When a surface Si atom (bonded to H and 3 N; 0.2 Å below the adsorbate-free surface's top heavy atom) beside reacted SiH2(NHtBu)2 (split into C8H19N2Si (on N and Si), H (on Si) and 2 × H (on N)) on pristine (0001) facet of β-phase Si$_3$N$_4$ (adsorbate coverage of 0.67 per nm²) is calculated with r2SCAN+rVV10 (remark: the surface is metastable, as it has a lower form; other products may be lower), the bond length Si-H is 1.46 Å, the shortest bond length Si-N is 1.69 Å and the longest bond length Si-N is 1.77 Å.
We ran r2SCAN+rVV10 on a Si atom (in C8H21N2Si; bonded to H and 2 N, and to O and Cu of the surface) of reacted SiH2(NEt2)2 (split into C8H21N2Si (on Cu and O) and H (on Cu)) on bare Cu2O(111) (coverage 0.81 per nm²) (remark: another termination may be more stable; the surface is metastable, as it has a lower form; includes a rearrangement of the slab; other products may be lower) and found that its bond length Si-H is 1.53 Å, its shortest bond length Si-N is 1.70 Å, its longest bond length Si-N is 1.81 Å, its bond length Si-O (to the surface) is 1.62 Å, its bond length Si-Cu (to the surface) is 2.70 Å and its height above the adsorbate-free surface's top heavy atom is 1.3 Å.
When a Si atom (bonded to H and 3 Cl, and to O of the surface) of intact adsorbed SiHCl3 on hydroxylated (0001) slab of wurtzite ZnO (bridging OH: 5.6 nm⁻²) (adsorbate coverage of 0.92 per nm²) is calculated with r2SCAN+rVV10 (remark: the slab has an unscreened polarization field; at best metastable, as a reacted form is lower; a bond of the surface opens), the bond length Si-H is 1.47 Å, the shortest bond length Si-Cl is 2.19 Å, the longest bond length Si-Cl is 2.24 Å, the bond length Si-O (to the surface) is 1.71 Å and the height above the adsorbate-free surface's top heavy atom is 1.8 Å.
When a Si atom (in H3NSi3; bonded to H and N, and to 3 Pt of the surface; one of 3 alike) of reacted trisilylamine (split into H3NSi3 (on Pt) and 6 × H (on Pt)) on bare Pt(111) slab (adsorbate coverage of 0.94 per nm²) is calculated with r2SCAN+rVV10 (remark: other products may be lower), the bond length Si-H is 1.48 Å, the bond length Si-N is 1.80 Å, the shortest bond length Si-Pt (to the surface) is 2.30 Å, the longest bond length Si-Pt (to the surface) is 2.70 Å and the height above the adsorbate-free surface's top heavy atom is 1.9 Å.